When the insertion of AlCl into the H₃Si–SiF₃ bond is calculated with OrbMol (a learned potential, on PBE0 structures), the insertion TS energy relative to isolated reactants is 123.73 kJ/mol, the reaction energy ΔE is -50.73 kJ/mol and the singlet–triplet gap of the inserting species is 100.79 kJ/mol.